According to rSCAN, ordered VTa0.5Nb0.5O4 [Immm] (uniaxially strained by +1.6% along [001]) has a DOS within ~0.4 eV of EF of 0.385 states/eV per atom, a spin polarization P close to the Fermi level of 90.75 % and a largest local spin magnetic moment μ_spin of 1.781 Bohr magnetons.

According to r2SCAN, oP10-chromium tetraboride has a DOS within ~0.4 eV of EF of 0.108 states/eV per atom.

According to PBE, CoNiGeSi [Pm] (+1% biaxial strain in the (001) plane) has a DOS within ~0.4 eV of EF of 0.447 states/eV per atom, an energy relative to the unstrained structure of 2.331 meV/atom and a half-trace of the in-plane stress tensor (compression negative) of 2.679 GPa.

According to vdW-DF-cx, Mn2SbCl [P4mm] (remark: doubtful) has a DOS within ~0.4 eV of EF of 0.433 states/eV per atom.

At the LAK level, W3NbSi8 [C2/m] shows a DOS within ~0.4 eV of EF of 0.201 states/eV per atom.

According to PBEsol, TaW2N3 [P-6m2] (uniaxially strained by -1% along [0001]) has a DOS within ~0.4 eV of EF of 0.380 states/eV per atom, an energy relative to the unstrained structure of 2.161 meV/atom and a uniaxial stress (tension positive) of -6.497 GPa.

According to PBE+U, ordered Ta0.5Nb0.5O2 [P-421m] has a DOS within ~0.4 eV of EF of 0.443 states/eV per atom.

According to PBEsol, HfMn3Fe3SiGe5 [P2] ((100) biaxial strain, ε = -1.6%) has a DOS within ~0.4 eV of EF of 0.702 states/eV per atom, a spin polarization P close to the Fermi level of -26.82 %, a largest local spin magnetic moment μ_spin of 1.715 Bohr magnetons, an energy relative to the unstrained structure of 8.325 meV/atom and a half-trace of the in-plane stress tensor (compression negative) of -6.637 GPa.

At the r2SCAN level, WSnS4 [Imma] (uniaxially strained by +0.5% along [010]) shows a DOS within ~0.4 eV of EF of 0.358 states/eV per atom, an energy relative to the unstrained structure of 0.073 meV/atom and a uniaxial stress (tension positive) of 0.200 GPa.

At the PBE level, ZrMoO4 [P21] ([001] axis strained by +4.5%, remaining dimensions unchanged) shows a DOS within ~0.4 eV of EF of 0.411 states/eV per atom.

According to r²SCAN+rVV10, SnPt2Sb2Te6 [R3m] has a DOS within ~0.4 eV of EF of 0.431 states/eV per atom.

At the PBEsol level, MoHf2C3 [P63mc] ([11-20] axis strained by +4.5%, remaining dimensions unchanged) shows a DOS within ~0.4 eV of EF of 0.664 states/eV per atom, an energy relative to the unstrained structure of 21.39 meV/atom and a uniaxial stress (tension positive) of 10.53 GPa.